Simulation summary

Sr2La2MgMnO8 [C2/m]
functional: r²SCAN+U
largest sphere-integrated spin magnetisation: 2.51 Bohr magnetons

CoFeO(PO₄) [Pnma]
functional: r²SCAN+U
largest sphere-integrated spin magnetisation: 3.90 Bohr magnetons
average spin splitting in the highest 1 eV of occupied states: 0.016 eV
mean spin-splitting energy over the first 1 eV of the unoccupied bands: 0.004 eV
energy of the most stable non-altermagnetic spin configuration with respect to the most stable altermagnetic one: 9.3 meV per magnetic atom

MgCoCl₄ [P2/m]
functional: r²SCAN+U+rVV10
largest sphere-integrated spin magnetisation: 2.68 Bohr magnetons

Zn₂MnTa₂O₈ [C2/c]
functional: r²SCAN+U
largest sphere-integrated spin magnetisation: 4.24 Bohr magnetons

MnInAlS₄ [I4̄]
functional: r2SCAN
largest sphere-integrated spin magnetisation: 4.22 Bohr magnetons

SrNi₂AsN [Cmcm]
functional: r2SCAN
largest sphere-integrated spin magnetisation: 0.58 Bohr magnetons
energy of the most stable non-altermagnetic spin configuration with respect to the most stable altermagnetic one: -15 meV per magnetic atom

LaTiSb₂ [P4/nmm]
functional: r²SCAN+rVV10
largest sphere-integrated spin magnetisation: 1.00 Bohr magnetons

Fe₂HBr₆ [P1̄]
functional: r²SCAN+U+rVV10
largest sphere-integrated spin magnetisation: 3.83 Bohr magnetons

Ti₅Co₂Zn₄ [Pbam]
functional: r2SCAN
largest sphere-integrated spin magnetisation: 0.78 Bohr magnetons
average spin splitting in the highest 1 eV of occupied states: 0.022 eV
mean spin-splitting energy over the first 1 eV of the unoccupied bands: 0.017 eV
largest transport spin polarization: 16 %
energy of the most stable non-altermagnetic spin configuration with respect to the most stable altermagnetic one: 1.7 meV per magnetic atom

Ti₆MoAl [R3̄m]
functional: r2SCAN
largest sphere-integrated spin magnetisation: 1.22 Bohr magnetons

Cu₂Co₃O₈ [P1̄]
functional: r²SCAN+U
largest sphere-integrated spin magnetisation: 0.88 Bohr magnetons

Mn₂FeZn [P4mm]
functional: r2SCAN
largest sphere-integrated spin magnetisation: 3.72 Bohr magnetons

Cs₂MnSn₃O₈ [R3m]
functional: r²SCAN+U
largest sphere-integrated spin magnetisation: 4.20 Bohr magnetons

SrCa₃IrO₆ [C2]
functional: r2SCAN
largest sphere-integrated spin magnetisation: 0.46 Bohr magnetons
energy of the most stable non-altermagnetic spin configuration with respect to the most stable altermagnetic one: -5.6 meV per magnetic atom

BaAg₂RuF₈ [P2/m]
functional: r2SCAN
largest sphere-integrated spin magnetisation: 1.15 Bohr magnetons

CuFeBr₃Cl [P1]
functional: r²SCAN+U+rVV10
largest sphere-integrated spin magnetisation: 3.78 Bohr magnetons